Computed values

MACE-MPA-0 (machine-learned potential) run on Ag2GaBO4 (space group I-4), Zn substituting for Ga, 1 in 5 finished: substitution energy = 1.44 eV
PET-OMat-S+D3(BJ) (machine-learned potential) run on Cd2Hg2SeTe3 (space group Pmm2), point defect Au(Hg), 1/8 substitution finished: substitution energy = 0.65 eV
PBEsol run on ScSe2, (001) film, about 10 Å thick finished: lattice constant a = 3.819 Å, lattice constant b = 13.92 Å, mean distance to the nearest neighbour = 2.529 Å, height between the outermost atoms = 8.782 Å
revPBE0 run on ZrSn4S6Se4 (space group P3m1), point defect Te(S) (site 4 of 6), 1/18 substitution finished: calculated widest gap near the Fermi level = 1.994 eV, calculated gap between filled and empty levels = 1.994 eV
TM run on TaIrO4 (space group C2/m), neutral point defect Ir(Ta), calculated in a cell of 48 atoms (remark: doubtful: the moment doesn't fit the electron count, so bands are partly filled on this k-mesh) finished: net spin moment of the cell = 0.672 μB, largest spin moment on one atom = 0.232 μB
HSEsol run on SrVO3 (space group P21/m) finished: calculated band gap = 2.39 eV
WC run on Heusler TiCo2Al (space group Fm-3m), (110) facet, slab thickness = 8.1 Å finished: net moment = 0.00 μB per atom
HSE06 run on ScHf5N5 (space group P-1), neutral point defect N(i), calculated in a cell of 33 atoms finished: density of states within about 0.4 eV of the Fermi level = 0.232 states/eV per atom
LDA run on MoCS (space group Cmc2_1) finished: density of states within about 0.2 eV of the Fermi level = 0.203 states/eV per atom
PBEsol run on CaY4Pt5 (space group P4/mmm) finished: energy of formation = -1.11 eV per atom
PBEsol run on KTcO3 (space group P2_1/m) finished: lattice constant a = 5.961 Å, lattice constant b = 5.396 Å, lattice constant c = 7.036 Å, density = 2.933 g/cm³, mean distance to the nearest neighbour = 1.984 Å, β of the conventional cell = 112.2 °
PBEsol run on Sc2Hf2Ir3 (space group R-3m) finished: density of states within about 0.4 eV of the Fermi level = 0.402 states/eV per atom